compound & space group & case & theory & remark & result & expt. \\
\hline
Pb(AsF6)F & P-1 & (011) surface, ending in PbF over F, from the bulk band edges & HSE06 hybrid DFT & - & electron affinity 2.91 eV & - \\
Y$_{3}$ScO$_{6}$ & R$\bar{3}$, No. 148 & Zr on the Sc site, Wyckoff site 3b, x = 0, y = 0, z = 0.5, growth conditions minimizing the defect formation energy & r2SCAN with HSE06 band edges & - & formation energy at the VBM for charge state +1 -4.50 eV; formation energy at the VBM for charge state 0 0.74 eV; formation energy at the VBM for charge state -1 6.22 eV; formation energy at the VBM for charge state -2 12.16 eV; formation energy at the VBM for charge state -3 18.28 eV & - \\
rutile SnO$_{2}$ & P4$_{2}$/mnm, No. 136 & (110) facet, terminated by O over Sn$_{2}$O$_{2}$, from the bulk band edges & r2SCAN meta-GGA & - & electron affinity 6.48 eV & SnO2 (P42/mnm): electron affinity 5 eV \\
Cu2CdSiSeS3 & Cm & (111) surface, ending in Cu over S, from the bulk band edges & r2SCAN meta-GGA & - & electron affinity 4.05 eV & - \\
SrMn3(PO4)3 & Imma & (011) surface, ending in half a plane of MnO4 over 2 Mn, from the bulk band edges & r2SCAN+U & - & E$_{vac}$ − E$_{VBM}$ 5.98 eV & - \\
m-ZrO$_{2}$ & - & complex of Ga on the Zr site and La on the Zr site & HSE06 hybrid DFT & the host may rearrange around Ga_Zr–La_Zr(+1); a lower state of Ga_Zr–La_Zr(+1) may be missing; the host may rearrange around Ga_Zr(+1) & pair binding energy (Ga$_{Zr}^{+1}$ + La$_{Zr}^{0}$ → (Ga$_{Zr}$-La$_{Zr}$)$^{+1}$, positive = bound) 1.90 eV & - \\
Ag$_{6}$BiF$_{12}$ & P$\bar{1}$, No. 2 & - & r2SCAN meta-GGA & - & shortest Ag–F bond length 2.08 Å; shortest Bi–F bond length 2.19 Å & - \\
orthorhombic perovskite LaScO$_{3}$ & - & N on the O site, 8d site (0.2, 0.55, 0.7), growth conditions most favorable to the defect & r2SCAN with HSE06 band edges & - & formation energy at the VBM for charge state +3 -1.60 eV; formation energy at the VBM for charge state +2 -0.61 eV; formation energy at the VBM for charge state 0 2.05 eV; formation energy at the VBM for charge state -1 4.16 eV & - \\
Sr2V0.267Fe0.733O4 & I4/mmm & random alloy & r2SCAN+U & - & mean absolute spin magnetic moment within Fe atomic spheres 3.61 μB; mean absolute spin magnetic moment within V atomic spheres 0.05 μB; mean absolute spin magnetic moment within O atomic spheres 0.06 μB & - \\
quartz-type GeO$_{2}$ & - & oxygen divacancy & PBE0 & - & pair binding energy (V$_{O}^{0}$ + V$_{O}^{0}$ → (V$_{O}$-V$_{O}$)$^{0}$, positive = bound) 0.10 eV & - \\
Ho$_{2}$O$_{2}$S & P$\bar{3}$m1, No. 164 & (0001) facet, terminated by O over Ho & r2SCAN meta-GGA & - & surface formation energy 1.14 J/m2 & - \\
NaLi$_{3}$BaB$_{6}$O$_{12}$ & R$\bar{3}$, No. 148 & (01$\bar{1}$2) facet, terminated by O over B & r2SCAN meta-GGA & - & surface formation energy 0.82 J/m2 & - \\
VAs & Cmcm & (111) surface, ending in half a plane of V over As & r2SCAN meta-GGA & - & electron work function 4.79 eV & - \\
La$_{2}$InSi$_{2}$ & Pbam, No. 55 & (110) facet, terminated by In over Si & r2SCAN meta-GGA & - & surface formation energy 0.77 J/m2 & - \\
Th8Tc3Te4S & R-3m & - & r2SCAN+rVV10 & - & V/N 29.0 Å^3/atom & - \\
Cu$_{2}$CdSiSe$_{3}$S & Cm, No. 8 & Se vacancy, under growth conditions most conducive to the defect, on the 2a site at (0.64, 0, 0.22) & r2SCAN with HSE06 band edges & - & formation energy at the VBM for charge state +2 1.40 eV; formation energy at the VBM for charge state +1 2.23 eV; formation energy at the VBM for charge state 0 2.00 eV; formation energy at the VBM for charge state -1 3.54 eV; formation energy at the VBM for charge state -2 5.33 eV & - \\